Simulation summary

According to r²SCAN, SnZnAgCuS4 (space group P21) has an average distance between Cu and its 4 nearest neighbours of 2.296 Å and an average distance between Ag and its 4 nearest neighbours of 2.552 Å.

At the r²SCAN level, AgCuCeK2S4 (space group Cm) shows an average distance between Cu and its 4 nearest neighbours of 2.473 Å and an average distance between Ag and its 4 nearest neighbours of 2.552 Å.

At the HSE06 level, Cd2Ag3CuSi2S4Te4 (space group C2) shows an average distance between Cu and its 4 nearest neighbours of 2.506 Å and an average distance between Ag and its 4 nearest neighbours of 2.669 Å.

At the HSE06 level, Cu3AgGa2Al2Te8 (space group C2) shows an average distance between Cu and its 4 nearest neighbours of 2.597 Å and an average distance between Ag and its 4 nearest neighbours of 2.740 Å.

According to PBEsol, CuAg3Cd2Ge2Te8 (space group C2) has an average distance between Cu and its 4 nearest neighbours of 2.551 Å and an average distance between Ag and its 4 nearest neighbours of 2.716 Å.

At the r²SCAN level, CuAsO2 (space group C2) shows an average distance between Cu and its 4 nearest neighbours of 2.105 Å.

At the r²SCAN level, Sn6IrCu2Rh3Ba3 (space group F222) shows an average distance between Cu and its 4 nearest neighbours of 2.603 Å.

At the r²SCAN level, Sn2AgCu3S4Se2 (space group P1) shows an average distance between Cu and its 4 nearest neighbours of 2.339 Å.